DFT results

RuLi4O4 in I4/m by BEEF-vdW => calculated energy band gap 0.00 eV